DFT results

ScMo2 (space group P63/mmc); isotropic Eliashberg theory in r²SCAN; superconducting temperature by isotropic Eliashberg theory 5.0 K
Ge3Nb13 (space group #202), spin-orbit: if heavy; isotropic Eliashberg theory in r²SCAN; superconducting temperature by isotropic Eliashberg theory 17.1 K